Calculated properties

r2SCAN with HSE06 band edges gives N on O's site in La4Al2O9 (P21/c) (site 4e at 0.06 0.74 0.88) a N$_{unpaired}$ (q = +3) of 2, a N$_{unpaired}$ (q = +2) of 1, a N$_{unpaired}$ (q = +1) of 0.00, a N$_{unpaired}$ (q = 0) of 1 and a N$_{unpaired}$ (q = -1) of 0.00.

r2SCAN gives a (101)-oriented surface of HfNiPtCu (I$\bar{4}$m2) (terminated by Cu over Pt and, on the other side, terminated by Ni over Hf) an averaged surface energy E$_{surf}$ of 2.36 J/m^2 and a mean tensile surface stress averaged over in-plane directions of 0.8 N/m.

HSE06 gives an interstitial H atom (H$_{i}$) in actinium(III) chloride (P6$_3$/m) a (+1/−1) CTL above the VBM of 3.95 eV and a (+1/−1) CTL below the CBM of 2.43 eV.

DD-RSH-CAM gives a Li substitutional on Mg (Li$_{Mg}$) in magnesium boronitride (P6$_3$/mmc) (4f (1/3, 2/3, z) with z = 0.12) (remark: further charges may be stable) a (0/−1) CTL above the VBM of 1.66 eV and a (0/−1) CTL below the CBM of 1.88 eV.

DD-RSH-CAM gives a Li substitutional on Hg (Li$_{Hg}$) in HgGa$_4$Sb$_4$Te (R3m) a (0/−1) CTL above the VBM of 0.02 eV and a (0/−1) CTL below the CBM of 0.66 eV.

r2SCAN+U predicts that a (110)-oriented surface of lithium manganese(III,IV) oxide (C2/m) (terminated by Li over 3 O, from the bulk band edges) has an ionization energy of 5.8 eV.

r2SCAN predicts that a (10$\bar{1}$0)-oriented surface of Ce$_3$BeCrS$_7$ (P6$_3$) (terminated by a half-occupied layer of Cr over S, S and CeS, from the bulk band edges) has an ionization energy of 4.1 eV.

HSE06 predicts that a Sr substitutional on Ag (Sr$_{Ag}$) in BaLaAgSe$_2$S (Cmcm) has a (+1/0) CTL above the VBM of 2.26 eV and a (+1/0) CTL below the CBM of 0.05 eV.

r2SCAN with HSE06 band edges predicts that interstitial Sn in AgSnO(PO4) (C2/c) (remark: further charges may be stable) has a spectral width of the emission at room temperature (h⁺ capture, initial q = 0) of 0.47 eV.

r2SCAN with HSE06 band edges predicts that La on the Pt site (La$_{Pt}$) in double perovskite La$_2$MgPtO$_6$ (Δμ at the growth limit of lowest defect ΔH$_f$) (remark: further charges may be stable) has a formation energy in the 0 charge state with the Fermi level at the valence band maximum of 3.63 eV and a formation energy in the -1 charge state with the Fermi level at the valence band maximum of 4.23 eV.

r2SCAN with HSE06 band edges predicts that Cd vacancy in CdZn4Se5 (R3m) (in the growth that favours it most) (remark: further charges may be stable) has a formation energy in the +2 charge state with the Fermi level at the valence band maximum of 1.48 eV, a formation energy in the +1 charge state with the Fermi level at the valence band maximum of 1.48 eV, a formation energy in the -1 charge state with the Fermi level at the valence band maximum of 1.56 eV and a formation energy in the -2 charge state with the Fermi level at the valence band maximum of 2.67 eV.

r2SCAN gives Cr migration by the interstitial mechanism in ZnSe (zinc-blende, charge +2, unpaired electrons: 4) (remark: this method missed its lab check) a migration barrier in all three dimensions of 0.66 eV.